Computed values

* ScTaO4 (P21/c): DFT (PBE) minimum first-shell coordination distance d_min of Sc 2.063 Å, first-shell Sc bond distance (max.) 2.244 Å
* Sc3InGaN5 (Cm): DFT (PBEsol) minimum first-shell coordination distance d_min of Sc 2.177 Å, first-shell Sc bond distance (max.) 2.276 Å
* ordered Sc0.6Ga0.4N (#12): DFT (PBEsol) minimum first-shell coordination distance d_min of Sc 2.145 Å, first-shell Sc bond distance (max.) 2.259 Å
* Sc2GaAlO6 (#8): DFT (PBE) minimum first-shell coordination distance d_min of Sc 1.992 Å, first-shell Sc bond distance (max.) 2.402 Å